orthorhombic ZnBi2TiO6 in Amm2, no. 38; SevenNet-0 (machine-learned potential); structural energy difference relative to the P4mm form -5.72 meV per atom
NaBiO2 in P63/mmc; DFT-PBE; structural energy difference relative to the P4mm form 96.42 meV per atom
orthorhombic perovskite BaTiO3; PET-MAD-S 1.6 (machine-learned potential); structural energy difference relative to the P4mm form -3.00 meV per atom
cubic PbTiO3 in Pm-3m, no. 221, optimized from Pm-3m input geometry; MACE-MPA-0+D3(BJ) (machine-learned potential); structural energy difference relative to the P4mm form 17.92 meV per atom
rhombohedral WTeO6 in R-3, no. 148; DFT-r2SCAN (remark: doubtful: it includes the strain energy of another functional's geometry); structural energy difference relative to the P4mm form -47.30 meV per atom
tetragonal Ba2SnTiO6 in P4mm, no. 99, relaxed from Pm; rigid-ion Morse (force field); structural energy difference relative to the P4mm form 0.00 meV per atom
trigonal MgZnO2 in P3m1, no. 156; rigid-ion Morse (force field); structural energy difference relative to the P4mm form 94.37 meV per atom
Sr2PbTiO6 in P4/mmm; WC (remark: doubtful: it includes the strain energy of another functional's geometry); structural energy difference relative to the P4mm form 19.38 meV per atom
L10 NiFe in P4/mmm; EAM (force field); structural energy difference relative to the P4mm form -51.80 meV per atom
SrHfO3 in R3m; PET-OMAD-S (machine-learned potential); structural energy difference relative to the P4mm form 0.01 meV per atom
cubic CaTiO3 in Pm-3m, no. 221; DFT-r2SCAN; structural energy difference relative to the P4mm form 11.07 meV per atom
NaBiRu2O6 in Cmm2; WC (remark: doubtful: it includes the strain energy of another functional's geometry); structural energy difference relative to the P4mm form -5.10 meV per atom